DFT results

* tetragonal CuGaSe₂(110)/cubic Si(110) heterojunction: r²SCAN+rVV10 with dielectric-dependent hybrid r²SCAN band edges (remark: this method missed its lab check) conduction band offset ΔE_c (positive if lower in Si) -0.10 eV
* F-43m AlP(110) on F-43m AlAs(110): r²SCAN+rVV10 with HSE06 band edges (remark: this method missed its lab check) conduction band offset ΔE_c (positive if lower in AlAs) -0.45 eV
* cubic BAs(110)/cubic BeS(110) heterojunction: r²SCAN+rVV10 with dielectric-dependent hybrid r²SCAN band edges (remark: this method missed its lab check) conduction band offset ΔE_c (positive if lower in BeS) -0.07 eV
* cubic InP(110)/cubic InAs(110) heterojunction: DFT-HSE06 (remark: this method missed its lab check) conduction band offset ΔE_c (positive if lower in InAs) 0.67 eV; vs measured: the interface of InP with InAs: conduction band offset = 0.5 eV (InP's edge is the higher)
* F-43m CdS(110) on F-43m InP(110): r²SCAN+rVV10 with dielectric-dependent hybrid r²SCAN band edges (remark: this method missed its lab check) conduction band offset ΔE_c (positive if lower in InP) -0.04 eV; vs measured: the interface of InP with CdS: conduction band offset = 0.3 eV (CdS's edge is the higher, (110) face, crystalline CdS on InP(110), photoemission)
* cubic AlAs(110)/cubic GaP(110) heterojunction: r²SCAN+rVV10 with dielectric-dependent hybrid r²SCAN band edges (remark: this method missed its lab check) conduction band offset ΔE_c (positive if lower in GaP) -0.10 eV
* cubic CdTe(100)/cubic InSb(100) heterojunction, coincidence cell 2: DFT-HSE06 (remark: this method missed its lab check) conduction band offset ΔE_c (positive if lower in InSb) 0.74 eV
* I-42d CuInSe2(110) on F-43m BeTe(110): r²SCAN+rVV10 (remark: this method missed its lab check) conduction band offset ΔE_c (positive if lower in BeTe) -1.88 eV
* tetragonal CuGaSe₂(110)/cubic GaAs(110) heterojunction: DFT-HSE06 (remark: this method missed its lab check) conduction band offset ΔE_c (positive if lower in GaAs) -0.22 eV
* cubic InP(100)/cubic ZnSe(100) heterojunction, coincidence cell 2: r²SCAN+rVV10 with dielectric-dependent hybrid r²SCAN band edges (remark: this method missed its lab check) conduction band offset ΔE_c (positive if lower in ZnSe) -0.94 eV
* hexagonal ZnO(10-10)/rhombohedral Al₂O₃(01-12) heterojunction: DFT-HSE06 (remark: this method missed its lab check) conduction band offset ΔE_c (positive if lower in Al₂O₃) -4.32 eV
* F-43m CdSe(110) on I-42d CuAlTe2(110): r²SCAN+rVV10 with dielectric-dependent hybrid r²SCAN band edges (remark: this method missed its lab check) conduction band offset ΔE_c (positive if lower in CuAlTe₂) -1.63 eV